Relaxed structures from a DFT study of Ga on Si's site at the Si core of the Frank partial of vacancy type in SiC (P63mc)

They can include metastable forms and reference structures, such as a clean host or a free molecule. Learned potentials proposed many of the starting structures, and made any amorphous part.

The defect in the perfect supercell (C384GaSi383, net moment 1 μB), relaxed in r2SCAN:
768
Lattice="15.992 -20.1532 0 15.992 20.1532 0 0 0 12.3107" pbc="T T T"
Si 15.997 -20.136 0.007
Si 17.768 -17.629 0.002
C 17.77 -15.733 0
Si 15.992 -15.113 -0.001
C 10.661 -13.227 0
C 15.992 -13.224 0
C 21.323 -13.225 0
Si 14.215 -12.595 0
Si 19.546 -12.595 0
C 8.885 -10.703 0
C 14.215 -10.7 0
C 19.546 -10.7 0
Si 10.661 -10.078 0.001
Si 15.992 -10.077 0
Si 21.323 -10.077 0
C 10.662 -8.189 0
C 15.992 -8.188 0
C 21.323 -8.189 0
Si 7.108 -7.56 0.001
Si 12.438 -7.558 0.001
Si 17.769 -7.558 0
Si 23.1 -7.558 -0.001
C 7.112 -5.666 0
C 12.439 -5.663 0
C 17.769 -5.663 0
C 23.099 -5.664 -0.001
Si 5.332 -5.042 0.001
Si 10.661 -5.04 0
Si 15.992 -5.039 0
Si 21.323 -5.039 -0.001
C 10.663 -3.151 0.001
C 15.992 -3.151 0
C 21.322 -3.151 -0.001
Si 3.559 -2.523 0.006
Si 8.886 -2.52 0.001
Si 14.215 -2.52 0
Si 19.546 -2.52 0
C 3.553 -0.625 0.003
C 8.885 -0.625 0.001
C 14.215 -0.625 0.001
C 19.546 -0.626 0
C 24.877 -0.625 -0.001
Si 5.327 -0.001 0.004
Si 10.661 -0.001 0.001
Si 15.992 -0.002 0
Si 21.323 -0.002 0
Si 26.656 -0.002 -0.001
C 5.332 1.889 0.001
C 10.661 1.887 0.001
C 15.992 1.886 0
C 21.323 1.887 0
C 26.654 1.888 -0.001
Si 7.107 2.519 0.001
Si 12.438 2.518 0.001
Si 17.769 2.518 0
Si 23.1 2.518 0
Si 28.432 2.519 0
C 7.108 4.414 0
C 12.438 4.412 0
C 17.769 4.412 0
C 23.1 4.412 0
C 28.431 4.415 -0.001
Si 5.331 5.04 0
Si 10.661 5.036 0
Si 15.992 5.036 0
Si 21.323 5.036 0
Si 26.654 5.037 -0.001
C 10.661 6.925 0
C 15.992 6.923 0
C 21.323 6.924 0
Si 8.884 7.557 0
Si 14.215 7.555 0
Si 19.546 7.555 0
Si 24.877 7.556 0
C 14.215 9.449 0
C 19.546 9.449 0
C 8.884 9.451 0
Si 10.662 10.075 0
Si 15.992 10.075 0
Si 21.323 10.072 0
C 10.661 11.963 -0.001
C 15.992 11.961 -0.001
Si 12.439 12.594 -0.001
Si 17.769 12.597 0.001
C 17.769 14.488 0.001
Si 15.105 -17.629 1.539
C 15.103 -15.733 1.539
Si 13.327 -15.114 1.538
Si 18.658 -15.113 1.539
C 13.326 -13.225 1.539
C 18.658 -13.224 1.539
Si 11.55 -12.596 1.539
Si 16.881 -12.594 1.539
C 11.55 -10.701 1.539
C 16.881 -10.699 1.539
C 22.211 -10.701 1.539
Si 7.996 -10.08 1.54
Si 13.326 -10.077 1.539
Si 18.657 -10.077 1.539
C 7.997 -8.191 1.54
C 13.327 -8.188 1.539
C 18.657 -8.188 1.539
C 23.988 -8.189 1.538
Si 9.773 -7.559 1.54
Si 15.104 -7.558 1.539
Si 20.434 -7.558 1.538
Si 25.766 -7.558 1.538
C 9.775 -5.664 1.54
C 15.104 -5.663 1.539
C 20.434 -5.663 1.538
C 25.765 -5.664 1.537
Si 7.997 -5.04 1.54
Si 13.327 -5.039 1.539
Si 18.657 -5.039 1.538
Si 23.989 -5.04 1.537
C 2.773 -3.193 1.545
C 8.001 -3.152 1.54
C 13.327 -3.151 1.539
C 18.657 -3.151 1.538
C 23.987 -3.151 1.537
C 29.321 -3.151 1.536
Si 6.221 -2.521 1.541
Si 11.55 -2.52 1.54
Si 16.881 -2.52 1.539
Si 22.211 -2.52 1.538
Si 27.546 -2.52 1.535
C 6.22 -0.626 1.541
C 11.55 -0.625 1.54
C 16.881 -0.626 1.539
C 22.211 -0.626 1.538
C 27.543 -0.625 1.537
C 0.887 -0.518 1.538
Si 2.658 0.016 1.543
Si 7.995 -0.001 1.541
Si 13.327 -0.002 1.54
Si 18.658 -0.002 1.539
Si 23.989 -0.002 1.538
Si 29.325 -0.004 1.537
C 2.675 1.906 1.54
C 7.996 1.887 1.54
C 13.327 1.886 1.539
C 18.657 1.886 1.539
C 23.988 1.887 1.538
C 29.32 1.888 1.538
Si 4.445 2.527 1.54
Si 9.773 2.518 1.54
Si 15.104 2.518 1.539
Si 20.435 2.518 1.539
Si 25.766 2.518 1.538
C 4.446 4.421 1.54
C 9.773 4.413 1.539
C 15.103 4.412 1.539
C 20.434 4.412 1.539
C 25.765 4.413 1.538
Si 7.996 5.037 1.539
Si 13.326 5.036 1.539
Si 18.657 5.036 1.539
Si 23.989 5.036 1.538
C 7.996 6.926 1.539
C 13.327 6.924 1.539
C 18.657 6.923 1.539
C 23.988 6.925 1.539
Si 6.219 7.558 1.539
Si 11.55 7.556 1.539
Si 16.881 7.555 1.539
Si 22.211 7.555 1.539
C 16.881 9.448 1.539
C 22.212 9.449 1.539
C 11.55 9.45 1.538
Si 7.996 10.075 1.539
Si 13.327 10.075 1.538
Si 18.658 10.074 1.539
C 13.327 11.962 1.538
C 18.659 11.96 1.539
Si 15.105 12.597 1.539
Si 20.44 12.588 1.54
C 15.105 14.488 1.538
C 20.449 14.471 1.54
Si 13.332 15.116 1.536
Si 18.67 15.113 1.539
Ga 16.878 17.644 1.53
Si 15.999 -20.137 3.073
C 15.987 -18.246 3.087
Si 17.769 -17.628 3.078
C 17.77 -15.733 3.079
Si 15.992 -15.113 3.078
C 10.661 -13.227 3.078
C 15.992 -13.224 3.078
C 21.323 -13.225 3.079
Si 14.215 -12.595 3.078
Si 19.546 -12.595 3.078
C 8.885 -10.703 3.078
C 14.215 -10.7 3.078
C 19.546 -10.7 3.078
Si 10.661 -10.078 3.078
Si 15.992 -10.077 3.078
Si 21.323 -10.077 3.078
C 10.662 -8.189 3.078
C 15.992 -8.188 3.078
C 21.323 -8.189 3.077
Si 7.109 -7.561 3.079
Si 12.438 -7.558 3.078
Si 17.769 -7.558 3.078
Si 23.1 -7.558 3.077
C 7.113 -5.667 3.08
C 12.439 -5.664 3.078
C 17.769 -5.663 3.077
C 23.099 -5.664 3.076
Si 5.334 -5.041 3.078
Si 10.662 -5.04 3.079
Si 15.992 -5.039 3.078
Si 21.323 -5.039 3.076
Si 26.655 -5.04 3.075
C 5.351 -3.153 3.089
C 10.663 -3.151 3.079
C 15.992 -3.151 3.078
C 21.322 -3.151 3.077
C 26.652 -3.151 3.075
Si 3.565 -2.525 3.074
Si 8.886 -2.52 3.08
Si 14.215 -2.52 3.078
Si 19.546 -2.52 3.077
Si 24.877 -2.52 3.075
C 3.555 -0.626 3.078
C 8.885 -0.625 3.079
C 14.215 -0.626 3.078
C 19.546 -0.626 3.077
C 24.877 -0.625 3.076
C 30.21 -0.625 3.077
Si 5.328 -0.001 3.079
Si 10.661 -0.001 3.079
Si 15.992 -0.002 3.078
Si 21.323 -0.002 3.077
Si 26.656 -0.001 3.076
C 5.332 1.889 3.079
C 10.661 1.887 3.078
C 15.992 1.886 3.078
C 21.323 1.887 3.077
C 26.654 1.888 3.077
Si 7.108 2.519 3.079
Si 12.438 2.518 3.078
Si 17.769 2.517 3.078
Si 23.1 2.518 3.077
Si 28.432 2.519 3.077
C 7.109 4.414 3.078
C 12.438 4.412 3.078
C 17.769 4.412 3.078
C 23.1 4.412 3.077
C 28.431 4.415 3.078
Si 5.332 5.04 3.078
Si 10.661 5.036 3.078
Si 15.992 5.036 3.078
Si 21.323 5.036 3.077
Si 26.654 5.037 3.077
C 10.661 6.925 3.078
C 15.992 6.923 3.078
C 21.323 6.924 3.078
Si 8.884 7.557 3.078
Si 14.215 7.555 3.077
Si 19.546 7.555 3.078
Si 24.877 7.556 3.078
C 14.215 9.449 3.077
C 19.546 9.449 3.078
C 8.884 9.451 3.077
Si 10.662 10.075 3.077
Si 15.993 10.074 3.078
Si 21.323 10.072 3.079
C 10.661 11.963 3.077
C 15.992 11.96 3.078
C 21.325 11.958 3.081
Si 12.439 12.594 3.077
Si 17.77 12.596 3.079
C 12.438 14.488 3.076
C 17.77 14.486 3.079
Si 15.987 15.114 3.087
Si 14.218 17.63 3.082
C 15.945 16.961 3.171
Si 15.103 -17.626 4.62
C 15.102 -15.732 4.62
Si 13.326 -15.113 4.617
Si 18.657 -15.114 4.617
C 13.326 -13.225 4.617
C 18.658 -13.225 4.617
Si 11.549 -12.596 4.616
Si 16.881 -12.594 4.617
C 11.55 -10.701 4.617
C 16.881 -10.7 4.617
C 22.211 -10.701 4.617
Si 7.996 -10.079 4.617
Si 13.327 -10.077 4.617
Si 18.658 -10.077 4.617
C 7.997 -8.191 4.618
C 13.327 -8.188 4.617
C 18.657 -8.188 4.616
C 23.988 -8.189 4.616
Si 9.774 -7.559 4.618
Si 15.104 -7.558 4.617
Si 20.434 -7.558 4.616
Si 25.765 -7.559 4.615
C 9.775 -5.664 4.618
C 15.104 -5.663 4.617
C 20.434 -5.663 4.615
C 25.764 -5.664 4.614
Si 7.998 -5.04 4.619
Si 13.327 -5.039 4.617
Si 18.657 -5.039 4.616
Si 23.988 -5.04 4.615
C 2.668 -3.151 4.619
C 8.004 -3.152 4.621
C 13.327 -3.151 4.617
C 18.657 -3.151 4.616
C 23.987 -3.151 4.615
C 29.305 -3.153 4.624
Si 6.226 -2.52 4.622
Si 11.551 -2.52 4.618
Si 16.881 -2.52 4.616
Si 22.21 -2.52 4.615
Si 27.537 -2.52 4.616
C 0.888 -0.625 4.616
C 6.221 -0.625 4.619
C 11.55 -0.625 4.618
C 16.881 -0.626 4.617
C 22.211 -0.626 4.616
C 27.542 -0.625 4.616
Si 2.664 -0.004 4.615
Si 7.996 -0.001 4.618
Si 13.327 -0.002 4.617
Si 18.657 -0.002 4.616
Si 23.989 -0.001 4.615
Si 29.323 -0.001 4.614
C 2.665 1.888 4.617
C 7.997 1.888 4.618
C 13.327 1.886 4.617
C 18.657 1.886 4.616
C 23.988 1.887 4.616
C 29.319 1.889 4.617
Si 4.441 2.519 4.617
Si 9.773 2.518 4.617
Si 15.104 2.518 4.617
Si 20.434 2.518 4.616
Si 25.766 2.518 4.616
C 4.443 4.415 4.617
C 9.773 4.413 4.617
C 15.103 4.412 4.617
C 20.434 4.412 4.616
C 25.765 4.413 4.616
Si 7.996 5.037 4.617
Si 13.327 5.036 4.616
Si 18.657 5.035 4.616
Si 23.988 5.036 4.616
C 7.996 6.926 4.617
C 13.326 6.924 4.616
C 18.658 6.923 4.617
C 23.988 6.924 4.617
Si 6.219 7.558 4.617
Si 11.549 7.555 4.616
Si 16.881 7.555 4.616
Si 22.211 7.555 4.617
C 11.549 9.449 4.616
C 16.881 9.448 4.616
C 22.212 9.449 4.618
Si 7.996 10.075 4.616
Si 13.326 10.072 4.616
Si 18.658 10.074 4.617
C 13.324 11.958 4.616
C 18.658 11.961 4.617
Si 15.102 12.587 4.621
Si 20.435 12.594 4.618
C 15.097 14.471 4.627
C 20.436 14.488 4.618
Si 13.327 15.112 4.616
Si 18.656 15.115 4.614
Si 16.872 17.629 4.62
C 15.991 -18.263 6.156
Si 17.769 -17.634 6.156
C 17.769 -15.738 6.156
Si 15.992 -15.113 6.156
C 10.661 -13.227 6.155
C 15.993 -13.224 6.156
C 21.323 -13.227 6.156
Si 14.215 -12.595 6.155
Si 19.546 -12.595 6.156
C 8.885 -10.703 6.156
C 14.215 -10.7 6.156
C 19.546 -10.7 6.155
Si 10.661 -10.078 6.156
Si 15.992 -10.077 6.156
Si 21.323 -10.077 6.155
C 10.662 -8.189 6.156
C 15.992 -8.188 6.155
C 21.322 -8.189 6.155
Si 7.108 -7.559 6.156
Si 12.438 -7.558 6.156
Si 17.769 -7.558 6.155
Si 23.099 -7.558 6.155
C 7.109 -5.664 6.157
C 12.439 -5.663 6.156
C 17.769 -5.663 6.155
C 23.098 -5.664 6.154
Si 5.33 -5.04 6.156
Si 10.662 -5.04 6.156
Si 15.992 -5.039 6.155
Si 21.322 -5.039 6.154
Si 26.652 -5.04 6.154
C 5.333 -3.151 6.158
C 10.664 -3.151 6.157
C 15.992 -3.151 6.155
C 21.321 -3.151 6.154
C 26.647 -3.152 6.155
Si 3.553 -2.52 6.155
Si 8.887 -2.519 6.158
Si 14.216 -2.52 6.156
Si 19.545 -2.52 6.154
Si 24.873 -2.52 6.154
C 3.554 -0.625 6.157
C 8.885 -0.625 6.157
C 14.215 -0.625 6.156
C 19.546 -0.626 6.155
C 24.876 -0.625 6.154
C 30.208 -0.625 6.155
Si 0.002 -0.001 6.154
Si 5.33 -0.001 6.157
Si 10.662 -0.001 6.157
Si 15.992 -0.002 6.156
Si 21.323 -0.002 6.155
Si 26.654 -0.001 6.155
C 5.331 1.888 6.156
C 10.662 1.887 6.156
C 15.992 1.886 6.155
C 21.323 1.887 6.155
C 26.653 1.888 6.155
Si 7.107 2.519 6.156
Si 12.438 2.518 6.156
Si 17.769 2.517 6.155
Si 23.1 2.518 6.155
Si 28.43 2.519 6.155
C 7.108 4.413 6.156
C 12.438 4.412 6.155
C 17.769 4.411 6.155
C 23.1 4.412 6.155
C 28.43 4.414 6.155
Si 5.33 5.037 6.156
Si 10.661 5.036 6.155
Si 15.992 5.035 6.155
Si 21.323 5.036 6.155
Si 26.653 5.037 6.155
C 10.661 6.924 6.155
C 15.992 6.923 6.155
C 21.323 6.924 6.156
Si 8.884 7.556 6.155
Si 14.215 7.555 6.155
Si 19.546 7.555 6.155
Si 24.877 7.556 6.155
C 14.215 9.448 6.155
C 19.546 9.449 6.156
C 8.884 9.451 6.155
Si 10.661 10.074 6.155
Si 15.993 10.071 6.156
Si 21.323 10.074 6.156
C 10.66 11.962 6.155
C 15.993 11.957 6.157
C 21.323 11.962 6.156
Si 12.438 12.592 6.155
Si 17.769 12.594 6.156
C 12.434 14.486 6.155
C 17.769 14.487 6.156
Si 15.991 15.112 6.155
C 15.992 17 6.17
Si 14.215 17.632 6.154
Si 15.104 -17.633 7.695
C 15.103 -15.738 7.694
Si 13.327 -15.115 7.694
Si 18.657 -15.115 7.695
C 13.327 -13.226 7.694
C 18.658 -13.226 7.694
Si 11.55 -12.596 7.694
Si 16.881 -12.594 7.694
C 11.55 -10.701 7.695
C 16.881 -10.699 7.694
C 22.211 -10.701 7.694
Si 7.996 -10.079 7.695
Si 13.327 -10.077 7.695
Si 18.658 -10.077 7.694
C 7.997 -8.19 7.695
C 13.327 -8.189 7.695
C 18.657 -8.188 7.694
C 23.987 -8.19 7.693
Si 9.773 -7.558 7.695
Si 15.104 -7.558 7.695
Si 20.434 -7.558 7.694
Si 25.764 -7.559 7.693
C 9.774 -5.664 7.695
C 15.104 -5.663 7.694
C 20.434 -5.663 7.693
C 25.762 -5.665 7.692
Si 7.996 -5.04 7.695
Si 13.327 -5.039 7.694
Si 18.657 -5.039 7.694
Si 23.986 -5.04 7.692
C 2.667 -3.151 7.696
C 7.998 -3.151 7.696
C 13.328 -3.151 7.695
C 18.657 -3.151 7.694
C 23.984 -3.151 7.692
C 29.314 -3.153 7.692
Si 6.218 -2.52 7.696
Si 11.552 -2.519 7.695
Si 16.881 -2.52 7.694
Si 22.209 -2.52 7.693
Si 27.539 -2.52 7.692
C 0.889 -0.624 7.695
C 6.219 -0.625 7.696
C 11.55 -0.625 7.695
C 16.881 -0.626 7.694
C 22.211 -0.626 7.693
C 27.542 -0.625 7.693
Si 2.665 -0.001 7.696
Si 7.995 -0.001 7.696
Si 13.327 -0.001 7.695
Si 18.657 -0.002 7.694
Si 23.988 -0.001 7.693
Si 29.32 -0.001 7.694
C 2.665 1.889 7.695
C 7.996 1.887 7.695
C 13.327 1.887 7.695
C 18.657 1.886 7.694
C 23.988 1.887 7.693
C 29.318 1.888 7.693
Si 4.441 2.519 7.695
Si 9.773 2.518 7.695
Si 15.104 2.518 7.695
Si 20.435 2.517 7.694
Si 25.765 2.519 7.694
C 4.442 4.414 7.695
C 9.773 4.413 7.695
C 15.104 4.412 7.694
C 20.434 4.412 7.694
C 25.764 4.413 7.694
Si 7.996 5.037 7.694
Si 13.327 5.036 7.694
Si 18.658 5.035 7.694
Si 23.988 5.036 7.694
C 7.996 6.925 7.694
C 13.326 6.923 7.694
C 18.658 6.923 7.694
C 23.988 6.925 7.694
Si 6.219 7.557 7.694
Si 11.55 7.555 7.694
Si 16.881 7.554 7.694
Si 22.211 7.555 7.694
C 11.55 9.449 7.694
C 16.882 9.446 7.694
C 22.212 9.45 7.695
Si 7.996 10.075 7.694
Si 13.327 10.073 7.694
Si 18.658 10.074 7.695
C 13.326 11.96 7.693
C 18.658 11.962 7.695
Si 15.104 12.591 7.694
Si 20.434 12.594 7.695
C 15.102 14.484 7.694
C 20.435 14.489 7.695
Si 13.326 15.112 7.692
Si 18.656 15.114 7.695
Si 16.88 17.633 7.694
C 15.991 -18.263 9.232
Si 17.768 -17.634 9.235
C 17.769 -15.738 9.233
Si 15.992 -15.113 9.232
C 10.661 -13.227 9.233
C 15.993 -13.224 9.232
C 21.323 -13.227 9.233
Si 14.215 -12.595 9.233
Si 19.546 -12.595 9.233
C 8.885 -10.702 9.233
C 14.215 -10.7 9.233
C 19.546 -10.7 9.233
Si 10.661 -10.078 9.233
Si 15.992 -10.077 9.233
Si 21.323 -10.077 9.233
C 10.662 -8.189 9.233
C 15.992 -8.188 9.233
C 21.322 -8.189 9.233
Si 7.108 -7.559 9.234
Si 12.438 -7.558 9.233
Si 17.769 -7.558 9.233
Si 23.099 -7.558 9.233
C 7.108 -5.664 9.234
C 12.439 -5.663 9.233
C 17.769 -5.663 9.233
C 23.099 -5.664 9.232
Si 5.33 -5.04 9.235
Si 10.662 -5.04 9.233
Si 15.992 -5.039 9.233
Si 21.322 -5.039 9.232
Si 26.652 -5.04 9.23
C 5.332 -3.151 9.235
C 10.663 -3.151 9.234
C 15.992 -3.151 9.233
C 21.321 -3.151 9.232
C 26.645 -3.152 9.228
Si 3.551 -2.52 9.237
Si 8.886 -2.519 9.233
Si 14.216 -2.52 9.233
Si 19.545 -2.52 9.233
Si 24.873 -2.52 9.23
C 3.553 -0.625 9.235
C 8.885 -0.625 9.234
C 14.215 -0.625 9.234
C 19.546 -0.626 9.233
C 24.876 -0.625 9.232
C 30.207 -0.625 9.231
Si 0.001 -0.001 9.236
Si 5.329 -0.001 9.236
Si 10.662 -0.001 9.234
Si 15.992 -0.002 9.233
Si 21.323 -0.002 9.233
Si 26.654 -0.001 9.232
C 5.33 1.888 9.234
C 10.662 1.887 9.234
C 15.992 1.886 9.233
C 21.323 1.887 9.233
C 26.653 1.888 9.232
Si 7.107 2.519 9.234
Si 12.438 2.518 9.234
Si 17.769 2.517 9.233
Si 23.1 2.518 9.233
Si 28.43 2.519 9.233
C 7.108 4.413 9.233
C 12.438 4.412 9.233
C 17.769 4.412 9.233
C 23.1 4.412 9.233
C 28.43 4.414 9.232
Si 5.33 5.037 9.233
Si 10.661 5.036 9.233
Si 15.992 5.035 9.233
Si 21.323 5.036 9.233
Si 26.653 5.037 9.232
C 10.661 6.924 9.233
C 15.992 6.923 9.233
C 21.323 6.924 9.233
Si 8.884 7.556 9.233
Si 14.215 7.555 9.233
Si 19.546 7.555 9.233
Si 24.877 7.556 9.233
C 14.215 9.448 9.233
C 19.546 9.449 9.233
C 8.884 9.451 9.233
Si 10.661 10.074 9.233
Si 15.993 10.072 9.232
Si 21.323 10.074 9.234
C 10.66 11.962 9.232
C 15.993 11.957 9.231
C 21.323 11.962 9.234
Si 12.437 12.593 9.232
Si 17.769 12.594 9.234
C 12.434 14.486 9.229
C 17.769 14.488 9.234
Si 15.99 15.112 9.232
C 15.99 17.001 9.219
Si 14.213 17.631 9.229
Si 15.102 -17.626 10.769
C 15.102 -15.732 10.769
Si 13.326 -15.113 10.771
Si 18.657 -15.114 10.772
C 13.326 -13.225 10.772
C 18.658 -13.225 10.771
Si 11.549 -12.596 10.772
Si 16.881 -12.594 10.772
C 11.55 -10.701 10.772
C 16.881 -10.7 10.772
C 22.211 -10.701 10.771
Si 7.996 -10.079 10.772
Si 13.327 -10.077 10.772
Si 18.658 -10.077 10.772
C 7.997 -8.191 10.772
C 13.327 -8.188 10.772
C 18.657 -8.188 10.772
C 23.988 -8.189 10.771
Si 9.773 -7.559 10.772
Si 15.104 -7.558 10.772
Si 20.434 -7.558 10.772
Si 25.765 -7.559 10.771
C 9.774 -5.664 10.772
C 15.104 -5.663 10.772
C 20.434 -5.663 10.771
C 25.764 -5.664 10.77
Si 7.997 -5.04 10.772
Si 13.327 -5.039 10.772
Si 18.657 -5.039 10.771
Si 23.988 -5.04 10.77
C 2.664 -3.151 10.774
C 8.001 -3.152 10.771
C 13.327 -3.151 10.772
C 18.657 -3.151 10.772
C 23.986 -3.151 10.771
C 29.301 -3.153 10.759
Si 6.223 -2.519 10.77
Si 11.55 -2.52 10.772
Si 16.881 -2.52 10.772
Si 22.211 -2.52 10.771
Si 27.536 -2.521 10.765
C 0.886 -0.625 10.773
C 6.22 -0.625 10.773
C 11.55 -0.625 10.773
C 16.881 -0.626 10.772
C 22.211 -0.626 10.771
C 27.541 -0.625 10.77
Si 2.662 -0.004 10.777
Si 7.996 -0.001 10.774
Si 13.327 -0.002 10.773
Si 18.658 -0.002 10.772
Si 23.989 -0.002 10.771
Si 29.322 -0.001 10.773
C 2.665 1.889 10.773
C 7.996 1.887 10.773
C 13.327 1.886 10.772
C 18.657 1.886 10.772
C 23.988 1.887 10.771
C 29.318 1.89 10.77
Si 4.441 2.519 10.774
Si 9.773 2.518 10.773
Si 15.104 2.518 10.772
Si 20.435 2.518 10.772
Si 25.766 2.518 10.771
C 4.442 4.415 10.773
C 9.773 4.413 10.772
C 15.104 4.412 10.772
C 20.434 4.412 10.772
C 25.765 4.413 10.771
Si 7.996 5.037 10.772
Si 13.326 5.036 10.772
Si 18.657 5.036 10.772
Si 23.988 5.036 10.771
C 7.996 6.926 10.772
C 13.326 6.924 10.772
C 18.657 6.923 10.772
C 23.988 6.925 10.772
Si 6.219 7.558 10.771
Si 11.549 7.555 10.772
Si 16.881 7.555 10.772
Si 22.211 7.555 10.771
C 11.549 9.449 10.771
C 16.881 9.448 10.772
C 22.212 9.449 10.771
Si 7.996 10.075 10.772
Si 13.326 10.072 10.772
Si 18.658 10.074 10.773
C 13.324 11.958 10.771
C 18.658 11.962 10.773
Si 15.101 12.589 10.768
Si 20.434 12.594 10.773
C 15.097 14.472 10.761
C 20.435 14.488 10.773
Si 13.327 15.112 10.767
Si 18.655 15.115 10.776
Si 16.866 17.628 10.767
C 15.942 16.965 12.224
C 15.986 -18.245 12.301
Si 26.655 -5.039 12.308
C 5.347 -3.153 12.306
C 26.652 -3.151 12.308
Si 24.877 -2.52 12.309
C 30.209 -0.625 12.307
C 21.325 11.958 12.309
C 12.438 14.488 12.309
Si 15.986 15.117 12.297
Si 14.217 17.628 12.293
